Computed values

the reaction MoO2Cl2* → MoOCl2* + O* on Mo(110) precovered with 10.7 NH per nm², 1.12 nm² cell / r²SCAN+rVV10//rev-vdW-DF2 (remark: the same calculation in rev-vdW-DF2 missed its lab check on clean surfaces' barriers; the layer rearranges into a higher form than its reference, and a lower one may exist) / activation barrier relative to the adsorbed reactant: 0.91 eV / apparent activation energy relative to the gas-phase reactant: -2.25 eV / transition-state energy relative to that on the clean surface, both referenced to the gas phase: 2.96 eV
reaction Ru(tmm)(CO)* → Ru(tmm)* + CO* on Ru(10-11), tmm: trimethylenemethane / r²SCAN+rVV10//rev-vdW-DF2 (remark: the same calculation in rev-vdW-DF2 missed its lab check) / activation barrier relative to the adsorbed reactant: 0.22 eV